Computed values

formula, space group, system, theory, remark, result
Al₃PAs₂, P3m1, "(112̄0) surface, 6.0-Å-thick slab", PBE+D3(BJ), doubtful: it includes the strain energy of another functional's geometry, surface energy σ 1.04 J m⁻²
Y₂Re₂AlSb, Amm2, "(0 1 0) surface, 6.3-Å-thick slab", DFT-PBE, -, electronic density of states near the Fermi level (within about 0.2 eV) 0.722 states/eV per atom
niobium metal (Nb), -, "slab model of the (001) surface, around 12 angstroms thick, outermost niobium swapped out for iron", r2SCAN+rVV10, -, electron work function 4.34 eV
Sb2Se3, -, sheet, DFT (r2SCAN), -, EA 4.31 eV
Ti₆C₅N, C2/m, "(0 1 0) surface, 13.5-Å-thick slab", DFT (LDA), -, electronic density of states near the Fermi level (within about 0.2 eV) 0.317 states/eV per atom
VWCo2Si2, Pmc21, "(010) surface, 13.6 Å film", DFT-PBEsol, -, electronic density of states near the Fermi level (within about 0.2 eV) 0.955 states/eV per atom
W₄SeTe₇, P3m1, "Fe substitutional on W (site 2 of 4), 1-in-12 replacement", rev-vdW-DF2, -, total spin magnetic moment of the cell 1.998 μB; highest spin magnetic moment among all atomic sites 1.539 μB
InGa₂AlSb₃As, Cm, -, DFT (LDA), -, electronic density of states near the Fermi level (within about 0.4 eV) 0.046 states/eV per atom; mixing energy relative to InGa₂AlSb₄ and InGa₂AlAs₄ in the Cm structure 24.70 meV per atom
HfSiC₂, P3m1, "P substitutional on C (site 3 of 6), dopant: P, 5.56%", DFT-PBEsol, doubtful, total spin magnetic moment of the cell 0.441 μB; highest spin magnetic moment among all atomic sites 0.056 μB
W₃Ge₂Si₄, C2/m, -, DFT-PBEsol, -, electronic density of states near the Fermi level (within about 0.2 eV) 0.114 states/eV per atom
Cd₄Hg₂SSe₅, P3m1, "neutral vacancy on the Cd sublattice (site 4 of 4), 36-atom cell, μ_i = μ_i(pure element)", PET-OMat-S (machine-learned potential), -, energy of formation 2.95 eV
CoNiAl₂, P4/mmm, "(1 1 0) surface, 6.0-Å-thick slab", DFT-PBE, -, electronic density of states near the Fermi level (within about 0.2 eV) 0.657 states/eV per atom
6R-lead(II) iodide, -, "two-dimensional structure, thickness of 3 layers", HSE06@PBE, -, EA 3.60 eV
LaNbO4, I41/a, "(001) surface, 5.9 Å film", DFT (r2SCAN), -, ionisation energy 7.05 eV
zinc silicon nitride (ZnSiN₂), R3m, "(112̄0) surface, 9.3-Å-thick slab", DFT-PBE, -, ionisation energy 5.40 eV
TiCoNi₂Al₂, P3m1, "(112̄0) surface, 8.2-Å-thick slab", DFT-PBE, -, computed bandgap 0.00 eV